| Compound | Case | Functional | Remark | Result |
|---|---|---|---|---|
| a-Al2O3 (7.2 OH/nm²) | surface Al atom (bonded to 5 O, and to O of the adsorbate; 2.0 Å below the adsorbate-free surface's top heavy atom) beside intact adsorbed iPrOH, coverage 0.90 per nm² | PBEsol ΔSCF on r2SCAN+rVV10 geometries | one small patch, and a learned potential made the glass; the surface is metastable, as it has a lower form; its calibration, in a metal, may not carry over | core-level Al 2p3/2 binding energy (from the vacuum level of the adsorbate-free surface, calibrated to one measured line) 79.60 eV |
| bare RuAl(110) | surface Al atom (bonded to 6 Ru and 3 Al, and to F of the adsorbate; level with the adsorbate-free surface's top heavy atom) beside reacted CF2 (split into CF (on Ru) and F (on Al)), coverage 1.00 per nm² | RPBE ΔSCF on r2SCAN+rVV10 geometries | its lab check passed, but had no case like this; its calibration, in a metal, may not carry over; other products may be lower | core-level Al 2p3/2 binding energy (from the Fermi level, calibrated to one measured line) 72.77 eV |
| AlN(0001), with NH2 on three in four of the top Al atoms and NH3 on the rest | Al atom (bonded to 3 C, and to N of the surface) of intact adsorbed AlMe3, coverage 1.00 per nm² | PBEsol ΔSCF on r2SCAN+rVV10 geometries | its lab check passed, but had no case like this; the slab has an unscreened polarization field; the slab's own field lowers the top's lines by roughly 0.55 eV against the substrate's; its calibration, in a metal, may not carry over | core-level Al 2p3/2 binding energy (from the vacuum level of the adsorbate-free surface, calibrated to one measured line) 76.22 eV |
| bare NiAl(110) surface | surface Al atom (bonded to 6 Ni and 2 Al, and to 2 F of the adsorbate; 0.3 Å above the adsorbate-free surface's top heavy atom) beside reacted F2 (split into 2 × F (on Al)), coverage 1.08 per nm² | r2SCAN ΔSCF on r2SCAN+rVV10 geometries | its lab check passed, but had no case like this; its calibration, in a metal, may not carry over; other products may be lower | core-level Al 2p3/2 binding energy (from the Fermi level, calibrated to one measured line) 73.63 eV |